Computed values

| Formula | System | Method | Remark | Result |
|---|---|---|---|---|
| one aluminum atom on free-standing graphene with a double vacancy whose 4 edge atoms are replaced by oxygen | relaxed adsorption geometry | r2SCAN+rVV10 | this method missed its lab check | absolute out-of-plane displacement from the sheet mid-plane 1.45 Å |
| one Ru adatom on free-standing monolayer 1H-MoS2 with three vacant S columns around one ring | at the first-order saddle point of the penetration path | r2SCAN+rVV10 | - | absolute out-of-plane displacement from the sheet mid-plane 0.00 Å; QTAIM charge of Ru -0.29 e; Hirshfeld spin population of Ru, N↑ − N↓ 0.57 μB; net spin moment 0 μB; shortest Ru-Mo distance 2.27 Å; distortion energy of the sheet 1.64 eV |